First-principles data

Compound  Symmetry  Case  Method  Plasma energy of the free electrons [eV]
YNiSi  I41md, #109  -  r2SCAN, from the optical spectrum  4.14
Li2AlSn  P4/mmm  -  r2SCAN, from the optical spectrum  7.20
Zr2NCl2  P-3m1, #164  -  r2SCAN+rVV10, from the optical spectrum  4.32
Au5Cd  R32, #155  -  r2SCAN, from the optical spectrum  8.09
MoNiSi  Cmcm, #63  -  r2SCAN, from the optical spectrum  3.02
Li2IrPt  Imm2, #44  wavelength: 633, thickness: 10  r2SCAN, from the optical spectrum  6.32
TlBa2TeO6  R-3, #148  -  r2SCAN, from the optical spectrum  1.67
ZrGeSb  Pnma, #62  -  r2SCAN, from the optical spectrum  3.46